Computed values

According to rev-vdW-DF2, PtSSe (space group P63mc) has a theoretical smallest direct gap of 0.712 eV. At the HSE06 level, Nb3VO8F4 (space group Pmm2) shows a theoretical smallest direct gap of 3.195 eV. According to HSE06+D3(BJ), ScInTe3 (space group Cmc21) has a theoretical smallest direct gap of 1.269 eV. According to HSE06+D3, SnHf2S5Se (space group P3m1) has a theoretical smallest direct gap of 2.229 eV and a hole mass (harmonic mean over directions) of 0.321 m_e. At the HSE06+D3 level, C22H16N2 (space group P21/c) (pressurized to 2 GPa) shows a theoretical smallest direct gap of 2.778 eV. According to HSEsol, Ga2Hg3O6 (space group R-3c) has a theoretical smallest direct gap of 3.213 eV. At the M05 level, KCaSbBr2Cl4 (space group C2) shows a theoretical smallest direct gap of 5.136 eV. According to HSE06, Zn3Hg3Se4Te2 (space group Cm) (-1.6% biaxial strain parallel to (100)) has a theoretical smallest direct gap of 0.782 eV, an energy relative to the unstrained cell of 3.708 meV/atom and a mean in-plane stress, positive in tension of -1.217 GPa. At the evGW0@r2SCAN level, BiNS2F6 (space group Cmmm) (strained +0.75% in shear between [100] and [010]) shows a theoretical smallest direct gap of 5.609 eV. According to HSE06, zinc blende beryllium monosulfide (-2% biaxial strain parallel to (001)) has a theoretical smallest direct gap of 6.738 eV, a hole mass (harmonic mean over directions) of 0.440 m_e, an energy relative to the unstrained cell of 6.835 meV/atom and a mean in-plane stress, positive in tension of -3.913 GPa. According to MN12-SX, MgK2Cl2I2 (space group I4/mmm) has a theoretical smallest direct gap of 4.756 eV and a median energy of the optical transitions of 9.070 eV. At the SCAN0 level, orthorhombic barium metasilicate (-1.2% biaxial strain parallel to (001)) shows a theoretical smallest direct gap of 7.585 eV and a median energy of the optical transitions of 14.41 eV. According to PBEsol, hexagonal La2O3 (space group P-3m1) (+1.8% shear strain between [11-20] and [1-100]) has a theoretical smallest direct gap of 3.876 eV. Measurements on La2O3 (C-form, Ia-3) find an optical gap of 5.6 eV (film, onset of strong absorption, UV absorption edge). According to MS-B86bl, SrAuO2 (space group C2/m) (-1% uniaxial strain along [010]) has a theoretical smallest direct gap of 1.968 eV. According to HISS+SOC, W2S3Se (space group R3m) (ordered, space group R3m, 20% unlike pairs) has a theoretical smallest direct gap of 1.160 eV. According to B3LYP, carbon diselenide (space group P42/mnm) (pressurized to 1.5 GPa) has a theoretical smallest direct gap of 3.108 eV.